Computed values

* bare Ru(0001) as against amorphous SiO$_2$ with 4.1 × 10¹⁴ OH/cm², initial uptake of pentakis(dimethylamido)tantalum after the inhibitor bis(dimethylamino)dimethylsilane (100 Pa; a layer with a one-molecule gap in each cell wherever it stays), partial pressure of the precursor: 10 Pa: transition-state theory on optB88-vdW//r²SCAN+rVV10 (no better than guessing on published processes) (remark: r2SCAN+rVV10 missed its lab check on sticking probabilities; first steps on ideal surfaces, not a film's selectivity; one patch of a glass that a learned potential made; the slab has a lower form; this approach missed its lab check on selectivity; uptake on Ru(0001) may be too high; uptake on SiO2 may be too high) log10 of the relative uptake rate on Ru(0001) versus SiO$_2$ at 150 °C -0.1, log10 of the relative uptake rate on Ru(0001) versus SiO$_2$ at 250 °C -1.4, log10 of the relative uptake rate on Ru(0001) versus SiO$_2$ at 350 °C -2.6